r2SCAN+rVV10 gives orthorhombic GaSbSe<sub>3</sub> (Pnma) a density of 5.43 g/cc and a cohesive energy E<sub>c</sub> of 3.25 eV atom⁻¹.
r2SCAN+U predicts that trigonal VReBr<sub>3</sub>Cl<sub>3</sub> (P3) has a density of 4.40 g/cc and a signed distance to the hull of all other phases (positive above) of 42 meV atom⁻¹.
r2SCAN meta-GGA predicts that CaPt2Si (R-3m) has a density of 9.67 g/cc, a cohesive energy E<sub>c</sub> of 5.41 eV atom⁻¹ and an electronic density of states at the Fermi level N(E<sub>F</sub>) of 0.47 per eV per atom.
r2SCAN meta-GGA gives orthorhombic NaZnN (Pmn2<sub>1</sub>) a density of 4.03 g/cc, a signed distance to the hull of all other phases (positive above) of -22 meV atom⁻¹, a cohesive energy E<sub>c</sub> of 2.58 eV atom⁻¹ and an electronic density of states at the Fermi level N(E<sub>F</sub>) of 0.02 per eV per atom.
r2SCAN+U gives monoclinic Mn<sub>7</sub>Al<sub>2</sub>O<sub>10</sub> (C2) a density of 4.00 g/cc and a signed distance to the hull of all other phases (positive above) of 56 meV atom⁻¹.
In experiments on LiZnN (F-43m), the density is 4.61 g/cm³ (antifluorite type). r2SCAN+rVV10 predicts that LiZnN (F-43m) has a density of 5.03 g/cc, a signed distance to the hull of all other phases (positive above) of -100 meV atom⁻¹ and a cohesive energy E<sub>c</sub> of 3.12 eV atom⁻¹.
Experiment gives CaSO4 (Cmcm) a cohesive energy of 2887.8 kJ/mol (298 K, standard enthalpy of atomisation). Experiment gives CaSO4 (anhydrite, Cmcm) a density of 2.98 g/cm³ (specific gravity). r2SCAN meta-GGA gives hexagonal CaSO<sub>4</sub> (P-6m2) a density of 2.64 g/cc, a signed distance to the hull of all other phases (positive above) of 574 meV atom⁻¹ and a cohesive energy E<sub>c</sub> of 4.55 eV atom⁻¹.
r2SCAN+U gives triclinic CoFe<sub>8</sub>Ga<sub>3</sub>O<sub>16</sub> (P1) a density of 5.39 g/cc and a signed distance to the hull of all other phases (positive above) of 19 meV atom⁻¹.